First-principles data

Zn5AgPd4 (P4/mmm) by r²SCAN → density of states within about 0.4 eV of the Fermi level 0.252 states/eV per atom
BiY6As2S3 (P-1), neutral vacant S site (Va_{S}) (site 1 of 2), 36-atom host supercell by r²SCAN → density of states within about 0.4 eV of the Fermi level 0.340 states/eV per atom
CuRuTa (I4mm), substitutional Mn on the Ru site (Mn_{Ru}), substitution level 1/9 by r²SCAN → density of states within about 0.4 eV of the Fermi level 0.333 states/eV per atom
VW3S4Se4 (Cm) by rev-vdW-DF2 → density of states within about 0.4 eV of the Fermi level 0.316 states/eV per atom
Sn3AgAu3 (R-3), substitutional Cd on the Ag site (Cd_{Ag}), substitution level 1/4 by GGA-PBEsol → density of states within about 0.4 eV of the Fermi level 0.358 states/eV per atom
RhTa5 (Cmmm), neutral vacant Ta site (Va_{Ta}) (next to 4 Rh and 4 Ta), 36-atom host supercell by HISS → density of states within about 0.4 eV of the Fermi level 0.660 states/eV per atom
Ni2IrSb6 (P-31m) by HSE → density of states within about 0.4 eV of the Fermi level 0.236 states/eV per atom
BiPt6Mg (P4/mmm), substitutional Co on the Pt site (Co_{Pt}) (next to 4 Mg and 8 Pt), substitution level 1/24 by r2SCAN+rVV10 → density of states within about 0.4 eV of the Fermi level 0.410 states/eV per atom, spin polarisation near the Fermi level -4.12 %, net spin moment of the cell 3.372 μB, largest spin moment on one atom 2.208 μB